Computed values

rhombohedral KRu₄Sb₉Te₃ in #146, temperature: 300, grain: 50 by Boltzmann equation in PET-MAD, on a structure that the potential relaxed and DFT didn't -> direction-averaged lattice thermal conductivity at 300 K from the phonon BTE with a machine-learning interatomic potential 7.17 W m-1 K-1, maximum directional lattice thermal conductivity κ_lat at T = 300 K (BTE with MLIP force constants) 7.67 W m-1 K-1, min. principal κL (300 K, BTE, MLIP) 6.92 W m-1 K-1, highest-to-lowest directional ratio of lattice thermal conductivity κl at 300 K obtained by solving the BTE with a machine learning potential (MLP) 1.11, MLIP-BTE average κ_lat at 300 K with no isotope scattering 7.28 W m-1 K-1, mean relative phonon linewidth at 300 K (BTE, machine-learning potential) 0.50 %
rhombohedral MgSnO₃ in #148, temperature: 300 by Boltzmann equation in PET-MAD, on a structure that the potential relaxed and DFT didn't -> direction-averaged lattice thermal conductivity at 300 K from the phonon BTE with a machine-learning interatomic potential 13.94 W m-1 K-1, maximum directional lattice thermal conductivity κ_lat at T = 300 K (BTE with MLIP force constants) 14.16 W m-1 K-1, min. principal κL (300 K, BTE, MLIP) 13.50 W m-1 K-1, highest-to-lowest directional ratio of lattice thermal conductivity κl at 300 K obtained by solving the BTE with a machine learning potential (MLP) 1.05, MLIP-BTE average κ_lat at 300 K with no isotope scattering 14.28 W m-1 K-1, mean relative phonon linewidth at 300 K (BTE, machine-learning potential) 1.24 % [experiment: MgSnO3 (phase not stated): thermal conductivity = 0.0761 W/(cm K) (317.3 K, bulk density 5.18 g/cm3, water absorption 0.26%)]